| crystal | system | theory | remark | result |
|---|---|---|---|---|
| β-Si3N4(0001) with 6.0 NH2 and 6.0 NH per nm² | etch step (*N)2(*NH)Si(NH2) + HF(g) + H2O(g) → (*N)(*NH)SiF(NH2) + *NH + H2O(g) (HF breaking the Si-N back bond (to *N), with H2O as the proton's relay), 1.50 nm² cell | transition-state theory on ωB97M-V//r2SCAN+rVV10 | r2SCAN+rVV10 missed its lab check on barriers | log10 of the rate constant (s⁻¹) from the adsorbed state at 25 °C -27.8; log10 of the rate constant (s⁻¹) from the adsorbed state at 250 °C -10.4; log10 of the rate constant (s⁻¹) from the adsorbed state at 600 °C -1.1 |
| amorphous SiO2 surface with an F coverage of 4.1 nm⁻² | etch step (*O)SiF3 + Cl(g) → *O• + SiClF3(g) (Cl• breaking the last Si-O back bond, from the Si side; once the site has reacted with 2 HF), 1.45 nm² cell, Si site starting with 1.56, 1.57 and 1.57 Å bonds to F and one 1.60 Å bond to O | transition-state theory on HSE06-D3(BJ)//r2SCAN+rVV10 with a CCSD(T) cluster correction | this method missed its lab check on barriers; one patch of a glass that a learned potential made; one site of one small amorphous model; semilocal DFT tends to lower or remove radicals' barriers; the products lie above the transition state; the surface is metastable, as it has a lower form | log10 of the rate constant (s⁻¹) from the adsorbed state at 25 °C -19.7; log10 of the rate constant (s⁻¹) from the adsorbed state at 250 °C -6.0 |